First-principles data

When polar orthorhombic (Pca21) HfO2 with Mg on 3.12% of the cation sites and Mo on 3.12% of the cation sites (stress-free, one quasi-random Hf30MgMoO64 cell, single domain, axis 1 the long one and 3 along the polarization as counted from fluorite) is calculated with r²SCAN+rVV10, the clamped-ion piezoelectric coefficient e33 is 0.62 C m⁻², the internal-strain contribution to the piezoelectric constant e33 is -2.09 C m⁻² and the clamped-ion elastic constant C33 is 453 GPa.

We ran r²SCAN+rVV10 on polar orthorhombic (Pca21) Hf0.5Zr0.5O2 with N on 3.12% of the anion sites and compensating vacancies on 1.56% of the O sites (single-domain (111) epitaxial film at +2% in-plane biaxial strain, single Hf16Zr16O61N2 SQS, 1 ∥ long axis, 3 ∥ polarization defined relative to the fluorite phase) and found that its clamped-ion piezoelectric coefficient e33 is 0.59 C m⁻², its internal-strain contribution to the piezoelectric constant e33 is -1.77 C m⁻² and its clamped-ion elastic constant C33 is 422 GPa.

When polar orthorhombic (Pca21) Hf0.5Zr0.5O2 with Y on 6.25% of the cation sites and H on 3.12% of the anion sites (0 GPa, Hf15Zr15Y2O62H2 quasirandom supercell, single configuration, single domain, 1-axis on the long axis, 3-axis on the polarization vector as defined from cubic fluorite) is calculated with r²SCAN+rVV10, the clamped-ion piezoelectric coefficient e33 is 0.60 C m⁻², the internal-strain contribution to the piezoelectric constant e33 is -2.04 C m⁻² and the clamped-ion elastic constant C33 is 426 GPa.